Formula, Symmetry, Case, Method, Remark, Surface formation energy [J/m^2]
(100)-oriented K₄NaCl₅ surface, C2/m, thickness t = 6.4 Å, PBE+D3(BJ), doubtful: it includes the strain energy of another functional's geometry, 0.53